When La on Si's site near the interface of nitrided SiO2 on the polar faces of 4H-SiC (2.9 Å into the 4H-SiC from interface 1, the Si face, (0001), of 4H-SiC against nitrided SiO2) is calculated with HISS (remark: one site in one model; a metastable level in HSE06), the transition level above valence band of 4H-SiC (+2/+1) is 0.82 eV and the transition level above valence band of 4H-SiC (+1/0) is 0.75 eV. When the gas-phase reaction Ti(NH2)Br3 + NH3 → Ti(NH2)2Br2 + HBr is calculated with r²SCAN-D4//ωB97X-D3(BJ) (remark: the same calculation in ωB97M-V missed its lab check on activation energies; the saddle lies below the separated products), the activation enthalpy at 298 K (from separated reactants, singlet path) is 40.9 kJ/mol. When a free-standing (010) film of 6 cation layers cut from polar orthorhombic (Pca21) HfO2 (polar axis c, with 2 HF taken up on each face per 26 Å² cell) is calculated with LDA on r²SCAN+rVV10 geometries (remark: not checked against measurements; the bare film is only metastable), the energy change from the bare film (per HF taken up, negative if favorable) is -2.635 eV. We ran HSE06-D3//r²SCAN+rVV10 on HBr adsorbed on fluorinated monoclinic ZrO2(001), with 7.5 bridging F per nm² (coverage 0.93 per nm², intact) (remark: not checked against measurements; at best metastable, as a reacted form is lower in r2SCAN+rVV10) and found that its adsorption energy (negative if bound) is -0.59 eV. We ran PBEsol on HSE06 geometries on P-site Se next to a vacant In site (Se(P)–Va(In)) in cubic indium phosphide (No. 216) (charge -1, spin 1/2, about Cs symmetry, nucleus: In with 4 P at 2.55 to 2.57 Å, 2.55 Å from the atom with the most spin) and found that its net spin on the atom (in its Voronoi cell) is 0.004 electrons. We ran G0W0@ωB97X-D3(BJ)//ωB97X-D3(BJ) on gaseous TaCl4(hfac) (name: tetrachloro(hexafluoroacetylacetonato)tantalum) (remark: not checked against measurements) and found that its binding energy of occupied level 13 (counted from the highest, with levels of like energy grouped) is 14.5 eV, its binding energy of occupied level 14 (counted from the highest, with levels of like energy grouped) is 15.6 eV, its binding energy of occupied level 15 (counted from the highest, with levels of like energy grouped) is 16.1 eV, its binding energy of occupied level 16 (counted from the highest, with levels of like energy grouped) is 16.5 eV, its binding energy of occupied level 17 (counted from the highest, with levels of like energy grouped) is 16.6 eV and its binding energy of occupied level 18 (counted from the highest, with levels of like energy grouped) is 17.1 eV. We ran HSE06 ΔSCF on r²SCAN+rVV10 geometries on an Al atom (bonded to 3 Cl, and to 3 O of the surface) of intact adsorbed AlCl3 on OH-terminated AlN(0001) with H2O replacing OH on one in four of the top Al atoms (adsorbed at an areal density of 1.00/nm²) (remark: its lab check passed, but had no case like this; the slab has an unscreened polarization field; the surface is metastable, as it has a lower form; the slab's own field lowers the top's lines by roughly 0.55 eV against the substrate's; its calibration, in a metal, may not carry over; a bond of the surface opens) and found that its core-level Al 2p3/2 binding energy (from the vacuum level of the adsorbate-free surface, calibrated to one measured line) is 79.27 eV. When a Ti atom (bonded to 6 N at 2.08 to 2.22 Å; bonded to the added N; in the electrode's outer plane) at interstitial N (2.2 Å into the amorphous HfO2 from the electrode's outer plane) in a stack of TiN(001)/a-HfO2/TiN(001) stack is calculated with r²SCAN ΔSCF (remark: atoms' shifts narrowly missed their lab check; one small model of the interface; the stack has a lower, rebuilt form; includes a wider rearrangement of the stack), the core-level Ti 2p binding-energy shift (relative to the same atom without the defect) is 0.25 eV. We ran r²SCAN molecular dynamics on one impact of a neutral 50 eV Ar atom on free monolayer of h-BN (incident at 75° from the normal, on a line that passes 1.75 Å from N at the top and 1.78 Å from B at the top, slab at 0 K, depths below the host's highest atom, negative above it) (remark: one trajectory, not a mean) and found that its kinetic energy of the projectile (at 0.8 fs) is 50.03 eV, its kinetic energy of the projectile (at 5 fs) is 50.03 eV, its kinetic energy of the projectile (at 9.2 fs) is 49.99 eV, its kinetic energy of the projectile (at 13.4 fs) is 49.92 eV, its kinetic energy of the projectile (at 17.6 fs) is 49.82 eV and its kinetic energy of the projectile (at 21.8 fs) is 49.63 eV. When the gas-phase ligand exchange TaHCl4 + SiH4 → TaH2Cl3 + SiH3Cl is calculated with PBE0-D3(BJ)//ωB97X-D3(BJ) (remark: not checked against measurements), the activation enthalpy at 298 K (from separated reactants, singlet path) is 79.7 kJ/mol. When a Ga atom (bonded to 4 O at 1.84 to 1.90 Å) in amorphous multicomponent oxide with In, Ga and Zn cations in a mole ratio of 1:4:1 (undefected host, quenched structure no. 3) is calculated with HSE06 on r²SCAN geometries (remark: such values missed their lab check; a learned potential made the glass), the quadrupole coupling C_Q of ⁷¹Ga is 16.7 MHz. We ran optB88-vdW//rev-vdW-DF2 on the reaction Ru(CH2CHCHCH2)(PhEt)* + O* → Ru(CH2CHCHCH)(PhEt)* + OH* on Ru(0001) precovered with 7.5 O per nm² (1.59 nm² cell, PhEt: ethylbenzene) (remark: the same calculation in rev-vdW-DF2 missed its lab check on clean surfaces' barriers; the barrier may be far too high, as the path may not begin at the reactant's lowest pose; the clean surface's cell may differ in width) and found that its energy of the transition state less that on the clean surface, both relative to the gas is 1.72 eV. When the aqueous-phase oxidation of Zn(OH)(H2O)2-SeH (a model cluster for ZnSe) with Br2 at the Zn-Se bond (1 M etchant, +3 explicit H2O, multi-step oxidation) is calculated with LC-ωPBE-D3(BJ)/SMD//B3LYP-D4 (remark: this method missed its lab check; the change with temperature is unreliable; the metal has fewer neighbors than in many solids, so may react far more easily than its film; the metal may hold too few waters; ωB97M-V's barriers on metals are below measured ones), the log10 of the Eyring rate per bond in s⁻¹ (80 °C, 1 mol/L of etchant) is 9.7. When a bilayer of H-MoSTe (S-Mo-Te from the bottom) on H-MoSTe (Te-Mo-S from the bottom) sliding from AbA BaB to AbA CbC stacking (anion positions in capital letters, lowest atomic plane first) is calculated with r²SCAN+rVV10 (remark: not checked against measurements), the lattice constant (fixed at the lone layer's) is 3.350 Å, the magnitude of the electrostatic potential step across a lone H-MoSTe layer on this lattice is 1.521 V, the interlayer binding energy (in AbA CbC stacking) is 21.89 meV/Å², the sliding barrier (out of AbA CbC stacking) is 17.97 meV per unit cell, the sliding barrier per area (out of AbA CbC stacking) is 1.849 meV/Å² and the sliding barrier (out of AbA BaB stacking) is 13.39 meV per unit cell. When Zr on Sc's site next to Zr on Sc's site in cubic Sc2O3 (Ia-3) (in its lowest form at each charge) is calculated with r2SCAN (remark: the pair may not be bound; not checked against measurements), the relaxation volume (charge +2, Fermi level at the valence band top) is 4.7 Å³, the relaxation volume (charge +2, Fermi level at the conduction band bottom) is 7.4 Å³, the slope of the formation energy with tensile biaxial strain in the (001) plane (charge +2, Fermi level at the valence band top, minimum over orientations) is -62 meV/%, the slope of the formation energy with tensile biaxial strain in the (001) plane (charge +2, Fermi level at the valence band top, maximum over orientations) is -56 meV/%, the slope of the formation energy with tensile strain under uniaxial stress along [110] (charge +2, Fermi level at the valence band top, minimum over orientations) is -25 meV/% and the slope of the formation energy with tensile strain under uniaxial stress along [110] (charge +2, Fermi level at the valence band top, maximum over orientations) is -20 meV/%. When a surface Ir atom (bonded to 9 Ir, and to O of the adsorbate; level with the adsorbate-free surface's top heavy atom; one of 2 alike) beside the adsorbed product of the step Cu(acac)2 → Cu(acac)* + acac* on adsorbate-free Ir (111) facet (adsorbed at an areal density of 0.98/nm²) is calculated with PBEsol ΔSCF on r²SCAN+rVV10 geometries (remark: its lab check passed, but had no case like this; the product may have lower forms), the core-level Ir 4f7/2 binding energy (from the Fermi level, calibrated to one measured line) is 60.66 eV and the core-level Ir 4f7/2 binding-energy shift (relative to the substrate's own line) is -0.15 eV.